First-principles data

Q: What does r2SCAN give for N_i in Hf in P6_3/mmc, No. 194 (most favorable position, N 6-fold coordinated by Hf)?
A: The N Bader charge is -1.93 e and the QTAIM atomic basin volume of N is 11.1 Å3.

Task: estimate the r2SCAN result for the B_Al–O_N complex in AlN (charge state -1).
Answer: mean Bader charge per atom for 2 N atoms lying 4.3 Å from the defect center -2.40 e, Bader charge of one N atom 4.4 Å from the defect center -2.41 e, Bader charge of one Al atom 4.8 Å from the defect center 2.40 e, Bader charge of one N atom 5.2 Å from the defect center -2.39 e and Bader charge of one Al atom 6.0 Å from the defect center 2.40 e

Q: What does r2SCAN give for Ga_N in GaN (charge +4, atom: N with 5 Ga at 1.97 to 2.13 Å, 2.1 Å from the defect)?
A: The net Bader charge on N in the ground state is -1.60 e and the N Bader charge variation ΔQ with respect to the perfect lattice is 0.01 e.

Q: What does r²SCAN on r²SCAN+rVV10 geometries give for an N atom (bonded to 2 C and Sn, and to Ir of the surface; one of 2 alike) of intact adsorbed Sn(NMe2)4 on (2×2) phase of fcc-site O on Ir(111) at 1/4 ML coverage (θ = 0.98 nm⁻²) (remark: partly dissociated, with a bond stretched by over 18%)?
A: The net Bader charge of the nitrogen atom in the ground state is -1.09 e, the Bader atomic charge q(N) in the core-hole final state, hole charge counted is -1.12 e and the ΔN_Bader of the adsorbate (core-hole state minus ground state, overestimates charge transfer) is 0.76.

Task: estimate the r2SCAN result for the B_Si–C_N complex in β-Si3N4 (charge q = 0, host site N (CN 3, d(N–Si) = 1.73 Å)).
Answer: Bader charge of one N atom 3.7 Å from the defect center -2.31 e, Bader charge of one N atom 4.9 Å from the defect center -2.31 e and Bader charge of one N atom 5.1 Å from the defect center -2.31 e

Task: estimate the r²SCAN on r²SCAN+rVV10 geometries result for an N atom (in H3N2; bonded to H and N, and to 2 Ru of the surface) of the adsorbed product of the step N2H4 → NHNH2* + H* (N2H4 dissociates at a bond to H) on clean Ru(0001) (θ = 0.99 nm⁻²) (remark: the product may have lower forms).
Answer: net Bader charge of the nitrogen atom in the ground state -0.76 e, Bader atomic charge q(N) in the core-hole final state, hole charge counted -0.84 e and ΔN_Bader of the adsorbate (core-hole state minus ground state, overestimates charge transfer) 0.67

Q: What does r²SCAN on r²SCAN+rVV10 geometries give for an N atom (in C2H6N; bonded to 2 C, and to Si of the surface) of reacted Sn(NMe2)4 (split into C6H18N3Sn (on Si) and C2H6N (on Si)) on bare Si(100) slab with p(2×2) dimer buckling (θ = 0.85 nm⁻²) (remark: other products may be lower)?
A: The net Bader charge of the nitrogen atom in the ground state is -1.57 e, the Bader atomic charge q(N) in the core-hole final state, hole charge counted is -1.35 e and the ΔN_Bader of the adsorbate (core-hole state minus ground state, overestimates charge transfer) is 0.22.

Task: estimate the r²SCAN on r²SCAN+rVV10 geometries result for an N atom (bonded to 2 C and Hf, and to Ti of the surface; one of 2 alike) of intact adsorbed Hf(NMe2)4 on clean C54 TiSi2(001) surface (θ = 0.64 nm⁻²) (remark: the thin slab distorts; the surface is metastable, as it has a lower form).
Answer: net Bader charge of the nitrogen atom in the ground state -1.31 e, Bader atomic charge q(N) in the core-hole final state, hole charge counted -1.22 e and ΔN_Bader of the adsorbate (core-hole state minus ground state, overestimates charge transfer) 0.53

Q: What does r²SCAN on r²SCAN+rVV10 geometries give for an N atom (in C9H24HfN3; bonded to 2 C and Hf, and to In of the surface) of the adsorbed product of the step O-H* + Hf(NEtMe)4 → O-Hf(NEtMe)3* + HNEtMe on hydroxylated bixbyite In2O3(111), with 3.4 bridging OH per nm² (coverage 0.56 per nm²) (remark: the product may have lower forms)?
A: The net Bader charge of the nitrogen atom in the ground state is -1.24 e, the Bader atomic charge q(N) in the core-hole final state, hole charge counted is -1.20 e and the ΔN_Bader of the adsorbate (core-hole state minus ground state, overestimates charge transfer) is 0.27.

Task: estimate the r²SCAN on r²SCAN+rVV10 geometries result for an N atom (in C12H31AlN3; bonded to 2 C and Al; accepting an H bond from O) of reacted Al(NEt2)3 (turned into C12H31AlN3 (with H from the slab, on O)) on α-cristobalite SiO2(101) slab with single (Q3) silanols at a coverage of 4.9 nm⁻² (θ = 0.61 nm⁻²) (remark: other products may be lower).
Answer: net Bader charge of the nitrogen atom in the ground state -1.45 e, Bader atomic charge q(N) in the core-hole final state, hole charge counted -1.28 e and ΔN_Bader of the adsorbate (core-hole state minus ground state, overestimates charge transfer) 0.13

Task: estimate the r²SCAN on r²SCAN+rVV10 geometries result for an N atom (in C6H19N2Si, which has no bond to the surface; bonded to H, 2 C and Si; donating an H bond to O) of reacted SiMe2(NMe2)2 (turned into C6H19N2Si (with H from the slab, with no bond to the surface)) on TiN(111) slab capped by a complete O plane in place of the next N plane, with one O–H bond per three capping O atoms (θ = 1.08 nm⁻²) (remark: an idealized termination; other products may be lower).
Answer: net Bader charge of the nitrogen atom in the ground state -1.45 e

Task: estimate the r²SCAN on r²SCAN+rVV10 geometries result for an N atom (bonded to 3 C, and to Al of the surface) of intact adsorbed NMe3 on amorphous Al2O3 with 7.2 OH per nm² (coverage 0.90 per nm²) (remark: one small patch, and a learned potential made the glass; the surface is metastable, as it has a lower form).
Answer: net Bader charge of the nitrogen atom in the ground state -1.23 e, Bader atomic charge q(N) in the core-hole final state, hole charge counted -1.19 e and ΔN_Bader of the adsorbate (core-hole state minus ground state, overestimates charge transfer) 0.11